DFT results

SnSiGe2 (space group P3m1), neutral Ge vacancy (next to 1 Si and 3 Sn), 32-atom cell, from the pure elements by PBEsol+D3(BJ) (remark: doubtful) => formation energy 1.14 eV
FrNa2Cu3P2 (space group R-3m), neutral P-on-Cu antisite, 32-atom cell, from the pure elements by hybrid DFT (HSE06) (remark: doubtful: it includes the strain energy of another functional's geometry) => formation energy 2.24 eV
Ca2Au2PSb (space group P3m1), neutral Ca vacancy (site 2 of 2), 24-atom cell, from the pure elements by DFT (PBEsol) (remark: doubtful) => formation energy 2.93 eV
ScInTe2 (space group R3m), neutral H interstitial (H_i), vs. pure elements, 28 atoms/cell by DFT-LDA (remark: doubtful: it includes the strain energy of another functional's geometry) => formation energy 0.12 eV